Calculated properties

Calculations on the reaction Ru(dmbd)(CO)3 → Ru(dmbd)(CO)2* + CO* (Ru(dmbd)(CO)3 = tricarbonyl(2,3-dimethylbutadiene)ruthenium) on Ru(0001) with 1 ML of H in fcc hollow sites (supercell area of 1.01 nm²) with r2SCAN+rVV10 (remark: not checked against measurements) yield an adsorbed-product state energy with respect to the isolated reactants of -0.42 eV.

Calculations on the reaction O-H* + ZrCp(NMe2)3 → O-Zr(C5H5)(NMe2)2* + HNMe2 (ZrCp(NMe2)3 = (cyclopentadienyl)tris(dimethylamido)zirconium) at a full inhibitor layer of (dimethylamino)trimethylsilane (bound by SiMe3(NMe2) + H* → SiC3H9* + C2H7N; 2.8 per nm²), less one molecule per cell, on amorphous SiO2 surface with an OH density of 4.1 nm⁻² (supercell area of 1.45 nm²) with ωB97M-V//r2SCAN+rVV10 (remark: not checked against measurements; one patch of a glass that a learned potential made; the slab has a lower form) yield an adsorbed-product state energy with respect to the isolated reactants of -1.39 eV.